We ran RPBE on sulfur diffusion along the CSL heterointerface of Cu(111) and O-terminated low-quartz SiO₂(0001) (4:1 surface unit cells, twist angle 0°, in-plane strain in SiO₂ of 2.8% and 2.8%) (remark: the same calculation in r2SCAN missed its lab check; an idealized interface; may depend on the cell's width) and found that its change in diffusion activation energy from bulk to boundary (direction of lowest activation energy) is -0.31 eV and its activation energy in the easiest direction minus the bulk value, plus the segregation energy is -1.30 eV.